Simulation summary

* the reaction CH3OH* → CH3* + OH* on Rh(111) precovered with 1.9 acac per nm², 1.57 nm² cell, acac: acetylacetonate: rev-vdW-DF2 (remark: this method missed its lab check on clean surfaces' barriers; the clean surface's cell may differ in width) ΔETS relative to the clean surface (gas-phase reference for both) -0.28 eV
* HCOOH* dissociation to HCOO* and H* on the Ru(0001) surface with 1.9 preadsorbed EtCp ligands per nm², 1.59 nm² surface supercell: RPBE//rev-vdW-DF2 (remark: the clean surface's cell may differ in width) ΔETS relative to the clean surface (gas-phase reference for both) 0.12 eV
* reaction AlH3(N(CH3)3)* → AlH3* + N(CH3)3* on Ir(111) precovered with 11.6 Al per nm², 1.03 nm² surface supercell: rev-vdW-DF2 (remark: this method missed its lab check on clean surfaces' barriers; the barrier may be too high, as the path starts above the reactants' lowest state; the saddle has no imaginary mode on a rigid slab; the search may have missed a lower arrangement of the layer; the clean surface's value is doubtful) ΔETS relative to the clean surface (gas-phase reference for both) 1.73 eV
* MoO2Cl2* + H* → MoO2Cl* + HCl* on Mo(321) predosed to 10.8 H per nm², 1.11 nm² surface supercell: rev-vdW-DF2 (remark: this method missed its lab check on clean surfaces' barriers; the layer rearranges into a higher form than its reference, and a lower one may exist; only an estimate, as no saddle converged; the clean surface's value is doubtful) ΔETS relative to the clean surface (gas-phase reference for both) 1.42 eV
* the reaction H2* → 2 H* on Si-terminated CoSi2(111) precovered with 13.5 Si per nm², 1.12 nm² cell: r²SCAN+rVV10//rev-vdW-DF2 (remark: the same calculation in rev-vdW-DF2 missed its lab check on clean surfaces' barriers; the saddle has no imaginary mode on a rigid slab; the clean surface was searched harder than the layer; the clean surface's value is doubtful) ΔETS relative to the clean surface (gas-phase reference for both) 0.15 eV
* reaction Ni(iPr-amd)2* → Ni(CH3CH(CH2)NC(CH3)NCH(CH3)CH3)(iPr-amd)* + H* on Al/Ni-terminated NiAl(110) precovered with 2.4 CH3 per nm², 1.64 nm² cell, iPr-amd: N,N'-diisopropylacetamidinate: RPBE//rev-vdW-DF2 (remark: the clean surface was searched harder than the layer; it binds differently on the clean surface) ΔETS relative to the clean surface (gas-phase reference for both) 0.85 eV
* reaction Cu(hfac)2* → Cu(hfac)* + hfac* on Al-terminated θ-CuAl2(001) precovered with 3.8 CH3 per nm², 1.83 nm² cell, hfac: hexafluoroacetylacetonate: RPBE//rev-vdW-DF2 (remark: the saddle has no imaginary mode on a rigid slab; the surface itself rearranges; the search may have missed a lower arrangement of the layer; it binds differently on the clean surface) ΔETS relative to the clean surface (gas-phase reference for both) 1.53 eV
* reaction CHC* → CH* + C* on Al/Sc-terminated Al3Sc(111) precovered with 13.8 N per nm², 1.16 nm² surface supercell: r²SCAN+rVV10//rev-vdW-DF2 (remark: the same calculation in rev-vdW-DF2 missed its lab check on clean surfaces' barriers; the layer has a lower arrangement that the search missed; the barrier may be too high, as the path starts above the reactants' lowest state; the surface itself rearranges; counts from the reactant's rearranged layer; the top may be too high, as its layer is in a higher form than the reactant's; the layer is metastable) ΔETS relative to the clean surface (gas-phase reference for both) 1.71 eV